| compound | space group | system | theory | remark | result |
|---|---|---|---|---|---|
| hydrogen interstitial defect in a-In-Ga-O, In/Ga = 1/1 | - | mean over samples | HSE06 + transition-state theory with r2SCAN prefactors | a learned potential made the glass; the activation energy is too high, to judge by measurements | log10 of the defect diffusivity in cm²/s, charge +1, 100 °C -20.2; log10 of the defect diffusivity in cm²/s, charge +1, 200 °C -16.1; log10 of the defect diffusivity in cm²/s, charge +1, 300 °C -13.5; log10 of the defect diffusivity in cm²/s, charge +1, 400 °C -11.6 |
| Cl-covered pseudomorphic Si0.75Ge0.25(001)-2×1 with the in-plane lattice of Si, film strain −1.0% | - | reaction GeH4(g) + Cl* → H* + GeH3Cl(g) (exchange with a surface group; the two bonds swap partners) at a surface Si atom, 2.36 nm² cell | transition-state theory on rev-vdW-DF2//r2SCAN+rVV10 | not checked against measurements; one random arrangement of the alloy | log₁₀ of the rate of crossing the barrier from the gas, per free site, in s⁻¹, at p = 1 Torr and T = 400 °C -7.6; log₁₀ of the rate of crossing the barrier from the gas, per free site, in s⁻¹, at p = 1 Torr and T = 600 °C -5.1; log₁₀ of the rate of crossing the barrier from the gas, per free site, in s⁻¹, at p = 1 Torr and T = 800 °C -3.5; log₁₀ of the rate of crossing the barrier from the gas, per free site, in s⁻¹, at p = 1 Torr and T = 1000 °C -2.4 |
| MoSi2 (molybdenum disilicide) | I4/mmm, #139 | Ge_Mo center | optB86b-vdW on r2SCAN geometries | not checked against measurements; may not be converged with the cell's size | heat of solution of germanium (references: bulk Ge and bulk Mo) 5.44 eV |
| gas-phase reaction SiCpMe3 → SiCpMe2 + Me | - | - | a collision-limit estimate on ωB97M(2)//PBE0-D3(BJ) | not checked against measurements | log10 k_∞ (s⁻¹), upper bound, 200 °C -24.4; log10 k_∞ (s⁻¹), upper bound, 300 °C -16.9; log10 k_∞ (s⁻¹), upper bound, 400 °C -11.6 |
| gas-phase dissociative electron attachment e⁻ + OEt → HCHO + CH3⁻ | - | parent molecule: ethoxyl radical | PBE0-D3(BJ)//ωB97X-D3(BJ) | not checked against measurements; a structure keeps a stray imaginary mode | 0 K thermochemical limit for the reaction 0.83 eV |
| the reaction Al(C2H5)F2* → AlF2* + C2H5* on Al-terminated Al3Ta(110) | - | - | optB88-vdW//rev-vdW-DF2 | the same calculation in rev-vdW-DF2 missed its lab check | energy barrier for the surface reaction from the adsorbed initial state 0.91 eV; apparent activation energy relative to the gas-phase reactant -1.28 eV |
| amorphous In-Ga-O with In:Ga = 1:2 | - | O atom (neighbours Ga at 1.83 Å (which has 4 O), Ga at 1.89 Å (4 O), Ga at 1.97 Å (5 O); 2.29 Å from the defect) at an O vacancy holding one H (charge +1; as H on metal; the missing O was bonded to 4 Ga; nearest metals Ga at 1.8 Å, Ga at 2.0 Å, Ga at 2.2 Å, Ga at 2.2 Å and Ga at 3.3 Å) | LAK ΔSCF on r2SCAN geometries | not checked against measurements; a learned potential made the glass; without the cell's charged background, about 0.2 eV higher per unit of positive charge | core-electron binding energy shift ΔCEBE of O 1s from the O mean in the defect-free film 0.55 eV |
| zinc-blende SiGe | - | Va_Si center, an ordered alloy, charge +1, spin 1/2, about C3v symmetry | r2SCAN on HSE06 geometries | sensitive to the k-mesh | integrated spin density summed over all Ge sites 0.71 electrons; integrated spin density summed over all Si sites 0.29 electrons |
| m-hafnia | - | nearest-neighbor Sr_Hf–H_i pair, net spin 1 μB at charge -2 and 0 μB at charge -3 | HSE06 | one charge is never the lowest (negative U); the pair isn't bound at some charges; such energies were too low in their lab check | photon energy of vertical emission on electron capture at charge -2, if radiative 0.63 eV; vertical absorption energy for exciting an electron from the defect at charge -3 to the conduction band 4.52 eV |
| interstitial F at the coincidence interface of Al3Sc(111) with two sheets of graphene | - | one solute atom per 0.87 nm², matched at 3:16 surface cells, rotated by 30°, graphene strained by 1.8% and 1.8% | r2SCAN+rVV10 | the same calculation in r2SCAN missed its lab check; an idealized interface, with no sites tried inside the graphene | change in ideal cleavage energy per impurity atom with the impurity staying on graphene (Rice–Wang, negative if weakening) 3.81 eV; change in the work of separation per area (solute on the graphene fracture surface) 0.71 J/m² |
| MoCp(CO)2(NO) adsorbed on Mo(110) | - | - | RPBE//rev-vdW-DF2 | the same calculation in rev-vdW-DF2 missed its lab check on binding energies; some starts fell apart, so it may be short-lived | harmonic Gibbs free energy of adsorption at 10 Pa and 200 °C -1.92 eV; harmonic Gibbs free energy of adsorption at 10 Pa and 300 °C -1.57 eV; harmonic Gibbs free energy of adsorption at 10 Pa and 400 °C -1.23 eV |
| bare (110) face of tungsten | - | WCl5 adsorbed on a full inhibitor layer of butanethiol (bound by BuSH → C4H9* + S* + ½ H2; 2.7 per nm²), 1.48 nm² cell, gas at 10 Pa | transition-state theory on optB88-vdW//r2SCAN+rVV10 | not checked against measurements; it binds more strongly between the inhibitors; the adsorbed precursor is ionized, so this holds only at about one per cell; with estimated vibrations | log10 of the equilibrium fractional coverage by the intact molecule at 400 °C, ignoring reactions -2.6 |
| [Al(C2H3O2)2(H2O)4]+ in water | - | octahedral, singlet, ligand bound by 2 carboxyl O; ligand, in any protonation state: acetate | B3LYP-D4/C-PCM with 12 explicit outer waters | - | mean Al–O_carboxyl distance 1.888 angstrom; mean Al–O(aqua) distance 1.926 angstrom; number of hydrogen bonds donated to outer-sphere water molecules 6; number of H-bonds accepted by the solute from the outer waters 5 |
| HI on the (0001) surface of cobalt | - | - | r2SCAN+rVV10//rev-vdW-DF2 | the same calculation in rev-vdW-DF2 missed its lab check on binding energies | harmonic Gibbs free energy of adsorption at 10 Pa and 200 °C 0.37 eV; harmonic Gibbs free energy of adsorption at 10 Pa and 300 °C 0.59 eV; harmonic Gibbs free energy of adsorption at 10 Pa and 400 °C 0.80 eV |
| HfO2 in the polar orthorhombic phase (space group Pca2_1, No. 29) with uncompensated V_O on 1.56% of O sites | - | (111) film at 0% biaxial strain, Hf32O63 cell, uniform polarization reversal with oxygen crossing the cation planes, through Pbcm | LDA | the same calculation in r2SCAN+rVV10 missed its lab check; real films switch at far lower fields | homogeneous-switching coercive field from the path's steepest slope, forward 19.5 MV/cm; intrinsic coercive field from max. dE/dP along the path, backward switching 20.2 MV/cm |
| Cu substituting for Co at the coincidence interface of Si-terminated CoSi2(111) with N-terminated WC-type TaN(0001) | - | substituting for Co 1.1 Å from the interface plane, one solute atom per 0.86 nm², matched at 7:12 surface cells, rotated by 10.9°, TaN strained by -2.2% and -2.2% | r2SCAN | not checked against measurements; an idealized interface, with no sites tried inside the TaN; a lower structure may exist; the clean interface may be only metastable | E_seg relative to a substitutional site in bulk CoSi2 (negative if bound) -0.20 eV |